1. Pd₂AsPBr₂ in P2₁: DFT (PBE) (remark: doubtful: the cell and its end members may not have kept one structure) PdPBr–PdAsBr mixing energy (P212121 endmembers as reference) -7.461 meV atom⁻¹